DFT (r2SCAN) run on Ba₃Ge₂N₂ in P2₁/m, No. 11, (20-1) surface finished: specific surface energy = 0.6 J/m2
DFT (r2SCAN) run on C₃SiV₄ in P6₃/mmc, No. 194, (10-11) surface finished: specific surface energy = 2.0 J/m2
DFT (r2SCAN) run on MoZn₃ in Pm-3m, No. 221, (211) surface finished: specific surface energy = 2.2 J/m2
DFT (r2SCAN) run on Fe₄NaSb₁₂ in Im-3, No. 204, (111) surface finished: specific surface energy = 0.8 J/m2
r2SCAN+rVV10 run on B₆O₁₃Zn₄ in I-43m, No. 217, (110) surface (remark: may be polar) finished: specific surface energy = 1.9 J/m2
r2SCAN+U run on NiNb₂O₆ (nickel niobate) in P4₂/mnm, No. 136, (210) surface finished: specific surface energy = 1.2 J/m2
r2SCAN+rVV10 run on Bi2Sb2Te3 in R-3m, (10-17) surface finished: specific surface energy = 0.4 J/m2
DFT (r2SCAN) run on Fe₃NbNi₁₂ in Im-3m, No. 229, (100) surface finished: specific surface energy = 2.6 J/m2
DFT (r2SCAN) run on La₃NTe₃ in Pnma, No. 62, (001) surface finished: specific surface energy = 0.3 J/m2
r2SCAN+U run on FeO₆SbTi in P4₂nm, No. 102, (100) surface finished: specific surface energy = 1.2 J/m2
DFT (r2SCAN) run on Mn₂PrSi₂ in I4/mmm, No. 139, (105) surface finished: specific surface energy = 1.4 J/m2
DFT (r2SCAN) run on orthorhombic calcium titanate, (001) surface finished: specific surface energy = 1.1 J/m2
DFT (r2SCAN) run on ordered Mg₀.₂Zn₀.₈Se in I-4, No. 82, (120) surface finished: specific surface energy = 0.4 J/m2
DFT (r2SCAN) run on Be2PbSiAs4 in I-4, (114) surface finished: specific surface energy = 0.8 J/m2
r2SCAN+rVV10 run on CaHgSn2P4 in I-4, (103) surface finished: specific surface energy = 0.7 J/m2
DFT (r2SCAN) run on In₃Sc₃Zr₂ in Immm, No. 71, (114) surface finished: specific surface energy = 1.3 J/m2